DFT results

crystal; space group; system; theory; remark; result
hexagonal Nb2WMoSe8; No. 187; Bi substituting for Nb (Bi_Nb), sublattice concentration 1/6; rVV10; -; D(E) averaged from about 0.4 eV below to about 0.4 eV above EF 0.374 states/eV per atom
orthorhombic La2PtGe3; No. 25; -; rVV10; -; D(E) averaged from about 0.4 eV below to about 0.4 eV above EF 0.495 states/eV per atom
tetragonal Pt2AgGa2; No. 127; -; DFT (r2SCAN); -; "unit-cell parameter a 7.476 Å; c lattice constant 2.819 Å; mass per unit volume 13.44 g/cm3; nearest-neighbor distance averaged over all atoms 2.609 Å; shortest interatomic distance 2.557 Å"
tetragonal LaIr2B2C; No. 139; (100) slab, slab thickness = 7.7 Å; hybrid DFT (HSE06); doubtful; work function Φ 4.0 eV
Cu8TiPt2; Cm; -; PET-OMat-S (machine-learned potential); -; V/N 13 A^3/atom
rhombohedral La2SbSe; No. 166; (11-20) slab, slab thickness = 6.6 Å; DFT-PBEsol; -; surface energy γ 1.0 J/m2
orthorhombic Mg2RuH4; No. 63; Li substituting for Mg (Li_Mg), sublattice concentration 1/16; hybrid DFT (HSE06); doubtful: the cell isn't fully relaxed; energy of substitution 1.1 eV
orthorhombic V5Si; No. 65; (010) slab, slab thickness = 18.3 Å; r²SCAN+D3(BJ)-ATM; -; surface energy γ 3.4 J/m2
FePd7; Fm-3m; neutral Fe vacancy, 32-atom cell, Fe-rich; hybrid DFT (HSE06); doubtful: it includes the strain energy of another functional's geometry; formation enthalpy 1.9 eV
monoclinic Fe3Co2Pt3Ni4; No. 6; -; DFT-PBEsol; -; "unit-cell parameter a 5.163 Å; unit cell dimension b 3.600 Å; c lattice constant 8.137 Å"
monoclinic Al5P4As; No. 8; (010) slab, slab thickness = 7.8 Å; r²SCAN+D4; -; calculated E_gap 1.7 eV
L12 YbTl3; -; (111) slab, slab thickness = 10.9 Å; r²SCAN+rVV10; doubtful; D(E) averaged from about 0.2 eV below to about 0.2 eV above EF 0.668 states/eV per atom
Zr3SnO8; P-43m; -; MACE-MPA-0 (machine-learned potential); -; E_form -3.0 eV/atom
orthorhombic Li9BiSb2; No. 71; -; PET-MAD-S 1.6 (machine-learned potential); -; V/N 18 A^3/atom
cubic Ra2Sn; No. 225; (111) slab, slab thickness = 19.6 Å; HSEsol; -; electron affinity χ 2.0 eV
triclinic CuMnGaS3; No. 1; neutral missing S atom (V_S) (next to 1 Cu, 1 Ga and 2 Mn), calculated in a cell of 36 atoms; hybrid DFT (HSE06); -; "calculated maximum bandgap in the neighbourhood of the Fermi energy 1.519 eV; calculated electronic gap between occupied and empty levels 1.519 eV; net spin magnetization integrated over the cell 0.000 Bohr magnetons; highest spin moment of any atom 4.372 Bohr magnetons"